DFT results

At the r2SCAN+rVV10 level, tetragonal (P4mm) PbTiO3(001) sandwiched between RuO2-terminated SrRuO3(001) electrodes under short-circuit conditions (17 cation planes thick, ending in PbO, cubic perovskite SrRuO3 strained to fit the film, abrupt single-domain model, with Ba in place of all the outermost cations at its top interface, polarized toward the top interface, at the interface that the polarization points toward) (remark: not checked against measurements) shows an areal number density of film O to electrode Ru contacts of 6.6 per nm², a minimum d(O–Ru) across the interface (film O, electrode Ru) of 2.15 Å, an average O(film)–Ru(electrode) bond length of 2.15 Å, an areal number density of film Ba to electrode O contacts of 26.6 per nm², a minimum d(Ba–O) across the interface (film Ba, electrode O) of 2.73 Å and an average Ba(film)–O(electrode) bond length of 2.73 Å.